Simulation summary

BaMg₃Zn₂ (P6/mmm) / r2SCAN meta-GGA / E_form: -0.14 eV atom⁻¹
CsAg(NO₃)₂ (C2/m) / r²SCAN+rVV10 / E_form: -0.74 eV atom⁻¹
YNiRh₂Si₂ (Imma) / r2SCAN meta-GGA / E_form: -1.01 eV atom⁻¹
HfZrRu₂ (Fm-3m) / r2SCAN meta-GGA / E_form: -0.79 eV atom⁻¹